PET-MAD-S 1.6 (machine-learned potential) gives PdAg5 (Cmmm) (+2.4% biaxial strain in (100), no Poisson relaxation) a lowest optical phonon frequency at Γ (imaginary shown as negative) of 79.01 cm-1. rVV10 predicts that BiS2 (P-1) (on the lattice of BiSe2) has a lowest optical phonon frequency at Γ (imaginary shown as negative) of 29.27 cm-1. PET-OMAD-S (machine-learned potential) predicts that BaMgAsBr (P4/nmm) has a lowest optical phonon frequency at Γ (imaginary shown as negative) of 44.84 cm-1. MACE-MPA-0 (machine-learned potential) predicts that AgInTe2 (I-42d) has a lowest optical phonon frequency at Γ (imaginary shown as negative) of 28.65 cm-1. GGA-PBEsol predicts that ZnNbF6 (P312) (biaxially strained by +1.6% in the (0001) plane) has a lowest optical phonon frequency at Γ (imaginary shown as negative) of 109.2 cm-1. PET-OMAD-S+D3(BJ) (machine-learned potential) gives Cs2TlCl3 (Immm) (biaxially strained by +1.5% in the (001) plane) a lowest optical phonon frequency at Γ (imaginary shown as negative) of -52.43 cm-1. PET-OMat-S (machine-learned potential) predicts that CdHgBi2As2 (Pm) has a lowest optical phonon frequency at Γ (imaginary shown as negative) of 40.02 cm-1. GGA-PBEsol gives BaPbS2 (Pm) (on the lattice of BaSnS2) a lowest optical phonon frequency at Γ (imaginary shown as negative) of 49.86 cm-1. PET-MAD-S 1.6 (machine-learned potential) gives Zr3AgZn2 (P4/mmm) (biaxially strained by -0.8% in the (001) plane) a lowest optical phonon frequency at Γ (imaginary shown as negative) of 82.07 cm-1. GGA-PBEsol predicts that IrCu2Al3 (Cmmm) has a lowest optical phonon frequency at Γ (imaginary shown as negative) of 44.19 cm-1, an EPC constant λ of 0.354 and a conduction-electron mean free path at 300 K of 12.80 nm. r²SCAN predicts that Ta2NbSi2C5 (P3m1) has a lowest optical phonon frequency at Γ (imaginary shown as negative) of 46.81 cm-1. PET-OMat-S (machine-learned potential) predicts that Ge2Si5C (Pmm2) has a lowest optical phonon frequency at Γ (imaginary shown as negative) of 94.20 cm-1. r²SCAN gives NbRhNi2 (P4/mmm) a lowest optical phonon frequency at Γ (imaginary shown as negative) of 147.1 cm-1, a ρ_ab (phonon-limited, 300 K) of 9.146 uOhm cm, a phonon-limited electrical resistivity ρ_c at 300 K of 9.636 uOhm cm, an EPC constant λ of 0.075 and a conduction-electron mean free path at 300 K of 54.10 nm. r²SCAN predicts that SrInFeF6 (P3m1) (at the lattice parameters of BaInFeF6) has a lowest optical phonon frequency at Γ (imaginary shown as negative) of -97.06 cm-1. DFT-LDA predicts that Na2RuO2Cl4 (I4/mmm) has a lowest optical phonon frequency at Γ (imaginary shown as negative) of -42.99 cm-1. HSE predicts that BaAg2 (P6/mmm) has a lowest optical phonon frequency at Γ (imaginary shown as negative) of 66.12 cm-1. r²SCAN gives IrPt (P4/nmm) (at the lattice parameters of FePt) (remark: doubtful: it relaxed to a cell whose proportions differ from the given one's by over 8%) a lowest optical phonon frequency at Γ (imaginary shown as negative) of 120.7 cm-1. HSE predicts that Ca3BN3 (P4/mmm) has a lowest optical phonon frequency at Γ (imaginary shown as negative) of 109.5 cm-1. EAM (force field) predicts that W4Ni3 (P6/mmm) has a lowest optical phonon frequency at Γ (imaginary shown as negative) of 98.91 cm-1. PET-OMAD-S (machine-learned potential) predicts that Y3Zn2 (Cmmm) has a lowest optical phonon frequency at Γ (imaginary shown as negative) of 75.61 cm-1. As measured, ZnSiN2 (Pna21) has a refractive index of 2.205 (film, at 676.4 nm, along c, TE max guided mode, assumed to be n_z). r²SCAN gives orthorhombic ZnSiN2 (Pna21) a lowest optical phonon frequency at Γ (imaginary shown as negative) of 145.2 cm-1, an average ε_∞ of 4.793 and a long-wavelength index of refraction (isotropic average) of 2.189. HSE gives blue gold (AuIn2) (biaxially strained by -0.5% in the (110) plane) a lowest optical phonon frequency at Γ (imaginary shown as negative) of 113.0 cm-1. GGA-PBEsol predicts that Ag2Al3 (P-3m1) has a lowest optical phonon frequency at Γ (imaginary shown as negative) of 71.74 cm-1. r²SCAN gives Al5As4Sb (Imm2) a lowest optical phonon frequency at Γ (imaginary shown as negative) of 67.87 cm-1.